DFT (r2SCAN) gives an H atom (neighbours Ga at 1.65 Å (which has 3 O), Zn at 1.83 Å (3 O); nearest O at 2.71 and 2.78 Å) at an O vacancy holding two H (charge 0; as two H on metals; the missing O was bonded to 1 In, 1 Ga and 2 Zn; nearest metals Ga at 1.9 Å, Zn at 2.1 Å, Zn at 3.1 Å, In at 3.3 Å and In at 3.4 Å) in a-InGaZnO4 obtained at a quenching rate of 270 K ps⁻¹ (remark: such values missed their lab check, which had only other elements; a learned potential made the glass; includes a lasting rearrangement of the glass) a quadrupole coupling C_Q of ²H of 0.078 MHz and a field-gradient asymmetry η of 0.09.